Simulation summary

Crystal	System	Method	Remark	Result
transition state (TS) of HfI$_{4}$(g) + Si(CH$_{3}$)(OSiH$_{3}$)$_{3}$(g) → Hf(CH$_{3}$)I$_{3}$(g) + SiI(OSiH$_{3}$)$_{3}$(g)	singlet path; second reactant: a molecular model of a methyl; surface modeled: a low-k organosilicate	ωB97X-D3(BJ)	another of the model's groups binds in the highest saddle, which may lie too low	breaking hafnium–iodine bond distance 3.05 Å; Mayer bond order (MBO) of the Hf–I bond being broken 0.42; breaking silicon–carbon bond distance 2.44 Å; Mayer bond order (MBO) of the Si–C bond being broken 0.38; interatomic distance R(Hf-C) of the incipient bond 2.30 Å; Mayer's bond order for the nascent hafnium-carbon bond 0.80
gas-phase reaction HfI4 + Si(OSiH3)3 → HfI3 + SiI(OSiH3)3	second reactant: a molecular model of an E′ centre, which is a threefold Si with an unpaired electron; surface modeled: silica	ωB97X-D3(BJ)	-	reacting Hf-I bond length in reactant 1 2.64 Å; BO_Mayer(Hf–I) of the reacting bond in reactant 1 1.26; Hf Hirshfeld charge (first reactant) 0.39 e